First-principles data

TaCo2Al [Fm-3m], -2.25% uniaxial strain along [110], other dimensions held | HSE06 hybrid DFT | net magnetic moment: 0.50 μB per atom [observed: unstrained TaCo2Al (L2_1, Fm-3m): saturation moment per atom = 0.375 μB]
Ta2CrMn2Re [C2/m] | r2SCAN meta-GGA (remark: doubtful) | net magnetic moment: 0.68 μB per atom
MnAl4 [Im-3m] | TPSS | net magnetic moment: 0.00 μB per atom
LaCo3Pd2 [Cmmm], -3% strain applied along the [010] axis | r2SCAN meta-GGA | net magnetic moment: 0.85 μB per atom
RhO2F6 [P-1] | HSE06+D3(BJ) | net magnetic moment: 0.11 μB per atom
MoPtTe4 [P-3m1] | LDA (VWN) | net magnetic moment: 0.02 μB per atom
Ba2MnTeO6 [Fm-3m] | PBE0 (remark: not the ground state) | net magnetic moment: 0.50 μB per atom
NbMoSeTe3 [P3m1], (0001) plane strained biaxially by +3%, remaining dimensions unchanged | DFT-LDA | net magnetic moment: 0.00 μB per atom
Ba2CuNiO4 [C2/m], -2% biaxial strain parallel to (001) | HSE06 hybrid DFT | net magnetic moment: 0.12 μB per atom
CoO [P4_2/mmc] | PBEsol+SOC | net magnetic moment: 0.23 μB per atom
LaPdNi4 [Cmmm] | MVS | net magnetic moment: 0.29 μB per atom
NbMnTe4 [P2/m] | HSE06 hybrid DFT | net magnetic moment: 0.71 μB per atom
Ni4SnSiO8 [F-43m], at 8 gigapascals | TM | net magnetic moment: 0.57 μB per atom
Ni7Al [I4/mmm] | HSE06 hybrid DFT | net magnetic moment: 0.61 μB per atom
LaNiO2 [P4/mmm], -0.8% biaxial strain parallel to (001) | LDA+U | net magnetic moment: 0.22 μB per atom
CsVS2 [C2/c] | DFT-LDA | net magnetic moment: 0.11 μB per atom
TiWS2Te2 [P-6m2], +1% uniaxial strain along [11-20] | r²SCAN+rVV10 | net magnetic moment: 0.03 μB per atom
MoRu3Co2 [P-6m2] | DFT (PBEsol) | net magnetic moment: 0.38 μB per atom
NiInCu2 [I-4m2], using the NiAgCu2 cell parameters | WC | net magnetic moment: 0.00 μB per atom
spinel MgV2O4 [Fd-3m], +1.6% strain applied along the [001] axis | rev-vdW-DF2+U (remark: not the ground state) | net magnetic moment: 0.57 μB per atom
Ge2MnSe4 [R-3m], at 2 gigapascals | HSE12s | net magnetic moment: 0.57 μB per atom
CdCo3O4 [R-3m] | PBEsol+SOC (remark: not the ground state) | net magnetic moment: 1.09 μB per atom
TiV2Co6Sn3 [Immm] | r²SCAN+rVV10 | net magnetic moment: 0.67 μB per atom
BaCrNiAs2 [I-4m2] | DFT-LDA | net magnetic moment: 0.39 μB per atom